Calculated properties

According to DFT (PBEsol), Mo₂WSi₆ (space group C222) has a lattice constant a of 4.579 Å, a b of 7.925 Å, a lattice constant c of 6.581 Å, a density of 7.568 g cm⁻³, a mean nearest-neighbour distance of 2.553 Å and a shortest Si nearest-neighbour distance of 2.543 Å.

According to DFT (PBEsol), VMnBa₂O₆ (space group Pmm2) has a lattice constant a of 3.915 Å, a b of 7.720 Å, a lattice constant c of 3.993 Å, a density of 6.558 g cm⁻³, a mean nearest-neighbour distance of 2.050 Å and a shortest Mn nearest-neighbour distance of 1.957 Å.

According to PBE+U, NiMn₂Rb₂O₄ (space group C2/c) has a lattice constant a of 15.51 Å, a b of 6.833 Å, a lattice constant c of 5.896 Å and a conventional unit cell angle β of 101.9 °.

According to PBE+U, Mn₁₅Gd₂Ho₃ (space group R3̄m) has a lattice constant a of 5.858 Å and a lattice constant c of 35.11 Å.